Computed values

PtS (space group P42/mmc) (-0.75% biaxial strain in the (001) plane) was studied in WC, where its strain energy equals 1.103 meV per atom and its direction-averaged in-plane stress σip (positive for tension) equals -1.194 GPa.

magnesium scandium oxide (Mg2Sc2O5) (space group P63/mmc, hexagonal) (uniaxial strain ε = -3% along [1-100]) was studied in DFT (PBEsol), where its strain energy equals 4.813 meV per atom and its uniaxial stress σ (positive in tension) equals -4.041 GPa.